DFT results

amorphous HfO2 surface with an OH density of 6.7 nm⁻², reaction O-H* + MoCl5 → O-MoCl4* + HCl at a full inhibitor layer of (dimethylamino)trimethylsilane (bound by SiMe3(NMe2) + H* → SiC3H9* + C2H7N; 2.5 per nm²), in-plane cell area 1.19 nm² | r²SCAN+rVV10 (remark: not checked against measurements; a product has no bond to the surface, and might desorb; a surface atom is drawn up, over an unknown barrier; one patch of a glass that a learned potential made; the separated products may be too high) | ΔE_rxn (separated reactants → separated products): -0.97 eV
bixbyite In2O3, complex formed by interstitial fluorine and interstitial hydrogen (F_i–H_i), charge 0, C1 symmetry, local vibrational mode: the 5th highest of 6, mostly of atoms other than the defect's H and F | r²SCAN (remark: its lab check passed, but had no case like this; may lie within the host's longitudinal optical band) | Δω_harm (¹⁶O → ¹⁸O at an O site 2.51 Å from the defect F): -13.7 cm⁻¹
aqueous conversion of [VO(C6H5O2)(OH)(H2O)2]⁺ (distorted octahedral, singlet, ligand bound by 1 phenolic O and 1 phenolic OH, protonated at coordinated phenolic O) to [VO2(C6H6O2)(H2O)3]⁺ (octahedral, singlet, ligand bound by 1 phenolic OH, protonated at coordinated phenolic O and phenolic O), balanced by liquid water; ligand, in any protonation state: catecholate | PBE0-D3(BJ)/SMD//B3LYP-D4 with no outer waters (remark: not checked against measurements) | Gibbs energy change under standard-state conditions at 25 °C: 42.6 kJ/mol
B4 ZnO, complex formed by a nitrogen substitutional on oxygen and an oxygen vacancy defect (N_O–Vac_O), charge +2, spin 1/2, about Cs symmetry, nucleus: Zn with 1 N at 1.94 Å and 3 O at 1.98 Å, 1.94 Å from the atom with the most spin | r²SCAN on HSE06 geometries | C_Q(⁶⁷Zn): -13.5 MHz | net spin within the atom's Voronoi cell: 0.016 electrons
CF4 on the TiN(111) surface passivated by a complete layer of NH where the next N layer would be, molecular adsorbate, areal density 1.08 nm⁻² | r²SCAN+rVV10 (remark: not checked against measurements; an idealized termination) | adsorbate binding energy E_b (more negative = stronger binding): -0.20 eV
ruthenium interstitial in amorphous Al2SiO5, q = +3, E_F = E_g/2 above the VBM, average of the lowest-energy sites of all cells | r²SCAN+rVV10 on r²SCAN geometries (remark: not checked against measurements; a learned potential made the glass) | formation energy with μ_Ru = E(bulk Ru): 5.82 eV | solution energy (atomic Ru reference): -0.85 eV
cubic SiC in #216, under [110] uniaxial tensile stress | r²SCAN | Si-C bond length (most elongated bond of this type) under a tensile strain of 0%: 1.886 Å | Si-C bond length (most elongated bond of this type) under a tensile strain of 1%: 1.894 Å | Si-C bond length (most elongated bond of this type) under a tensile strain of 2.5%: 1.907 Å | Si-C bond length (most elongated bond of this type) under a tensile strain of 5%: 1.930 Å | Si-C bond length (most elongated bond of this type) under a tensile strain of 7.5%: 1.955 Å | Si-C bond length (most elongated bond of this type) under a tensile strain of 10%: 1.980 Å
free-standing (-111) slab of monoclinic (P21/c) HfO2 with 6 cation layers, 2×1 cell, bare, doped with 1 Si for Hf per 87 Å² cell, dopants in the second cation layer | one-shot HSE06 on r²SCAN+rVV10 orbitals and geometries (remark: not checked against measurements) | E_sol (α-cristobalite in, m-HfO2 out): 2.386 eV per Si